First-principles data

Within r2SCAN, PbGe3O8(1 1 1) [Cmmm, #65] is found to have a specific surface energy of 0.9 J/m².
Within r2SCAN, AlSi2C2N(0001) [R3m, #160] (remark: may be polar) is found to have a specific surface energy of 3.8 J/m².
Within r²SCAN+rVV10, BiNb3SbTe5(0 1 0) [Fmm2, #42] (remark: may be polar) is found to have a specific surface energy of 1.0 J/m².
Within r2SCAN, the (061) surface of Mg2PbN [Cmcm] is found to have a specific surface energy of 0.6 J/m².
Within r2SCAN, Cs2Se2S(1 1 1) [Pmn21, #31] is found to have a specific surface energy of 0.2 J/m².
BaThTe3(1 0 0) [Pnma, #62] was studied in r2SCAN, where its specific surface energy equals 0.3 J/m².
VB3(4 0 -1) [C2/m, #12] was studied in r2SCAN, where its specific surface energy equals 3.1 J/m².
LiHgTaS4(0 0 1) [I-4, #82] was studied in r²SCAN+rVV10 (remark: may be polar), where its specific surface energy equals 0.8 J/m².
The (132) surface of CsNdCuTe3 [Cmcm] was studied in r²SCAN+rVV10, where its specific surface energy equals 0.4 J/m².
SrNiCuP2(1 1 6) [I-4m2, #119] (treated as non-magnetic) was studied in r2SCAN (remark: perhaps lowered by a distortion), where its specific surface energy equals 0.7 J/m².
Within r²SCAN+rVV10, the (0001) surface of CsAcS2 [R-3m] (remark: may be polar) is found to have a specific surface energy of 1.1 J/m².
Hf6CN(0001) [P-31c, #163] was studied in r2SCAN, where its specific surface energy equals 2.3 J/m².
The (100) surface of Sr3Sc2Si3O12 [Ia-3d] was studied in r2SCAN (remark: may be polar), where its specific surface energy equals 1.6 J/m².
CoNiPt(0 1 0) [Cmcm, #63] was studied in r2SCAN, where its specific surface energy equals 2.0 J/m².
The (11-2) surface of HfTi2Nb4Mo [C2/m] was studied in r2SCAN, where its specific surface energy equals 2.3 J/m².
Within r²SCAN+rVV10, the (0001) surface of FeO(OH) [R3m] (remark: may be polar) is found to have a specific surface energy of 0.7 J/m². When FeO(OH) (lepidocrocite (γ), Cmcm) is measured, the mean surface energy is 0.62 J/m² (surface enthalpy, unhydrated surface).
The (01-15) surface of MgSeS [R3m] was studied in r²SCAN+rVV10, where its specific surface energy equals 0.6 J/m².
Within r²SCAN+rVV10, Li2AgSb(1 1 1) [F-43m, #216] is found to have a specific surface energy of 0.6 J/m².
Within r2SCAN, Rb4Pt3S5(01-12) [R3c, #161] is found to have a specific surface energy of 0.4 J/m².
Mn2FeGa(1 1 0) [Imm2, #44] was studied in r2SCAN, where its specific surface energy equals 1.9 J/m².
Cs4Zn2PbSn(1 0 1) [Pmmn, #59] was studied in r2SCAN, where its specific surface energy equals 0.2 J/m².
Within r2SCAN, TiO2-B(1 1 0) is found to have a specific surface energy of 0.8 J/m². In the lab, TiO2 (rutile, P42/mnm) shows a mean surface energy of 2.2 J/m² (surface enthalpy).
Within r2SCAN, HfGeO4(1 1 0) [Cmmm, #65] is found to have a specific surface energy of 1.1 J/m².
Within r2SCAN, Au2InGaTe4(0 0 1) [I-4, #82] is found to have a specific surface energy of 0.1 J/m².
Within PBEsol, Ac2O3(4 0 -3) [C2/m, #12] is found to have a specific surface energy of 0.7 J/m².
The (01-15) surface of ScAlO3 [R3m] was studied in r2SCAN, where its specific surface energy equals 1.2 J/m².
Pt3Ge2Te(0 2 1) [Pnma, #62] was studied in r²SCAN+rVV10 (remark: perhaps lowered by a distortion), where its specific surface energy equals 0.9 J/m².
Within r2SCAN, Sr3LaO4(3 1 0) [Pm-3m, #221] is found to have a specific surface energy of 0.7 J/m².
Cs3LiMgSe2I2(1 0 7) [I-4m2, #119] was studied in r²SCAN+rVV10, where its specific surface energy equals 0.3 J/m².
The (11-20) surface of LiSrPO4 [P63] was studied in r2SCAN, where its specific surface energy equals 1.0 J/m².
Within r²SCAN+rVV10, the (010) surface of Pb3Hf2S7 [Pnma] is found to have a specific surface energy of 0.2 J/m².
Within r²SCAN+rVV10, CsZnInTe3(1 1 0) [C2/c, #15] is found to have a specific surface energy of 0.3 J/m².